Calculated properties

According to GGA-PBE, the (001) surface of Ba3Al8 [I4/mmm] has an electron work function of 2.06 eV.
At the DD-r²SCANH with spin-orbit coupling level, SiAs2O7 [P63/m] shows a smallest vertical gap relative to the band gap E_g, both from DD-r2SCANH of 0.00 eV.